{"compound": "4H-silicon carbide", "system": "complex of arsenic incorporated on the silicon sublattice and nitrogen incorporated on the carbon sublattice, 4H polytype, charge +1, spin 1/2, on the hexagonal site of C and the quasi-cubic site of Si, about Cs symmetry, nucleus: C with 4 Si at 1.88 to 1.89 Å, 4.69 Å from the atom with the most spin", "method": "r2SCAN on HSE06 geometries", "remark": "in a test radical the isotropic part was over 25% off the all-electron value", "isotropic ¹³C hyperfine coupling constant [MHz]": 15.8, "¹³C anisotropic hyperfine parameter b (A∥ = a + 2b) [MHz]": 1.73}